- ordered Ge₁.₅Sn₁.₅C₂ [R3m]: SevenNet-l3i5 (machine-learned potential) (remark: doubtful: it relaxed to a cell whose proportions differ from the given one's by over 8%; without LO-TO splitting) highest optical phonon frequency at Γ 877 cm-1
- ordered Sb₀.₅P₀.₅As₂Al₂ [Imm2], at 6 GPa: PET-OMAD-S (machine-learned potential) cell volume per atom 22 Å³/atom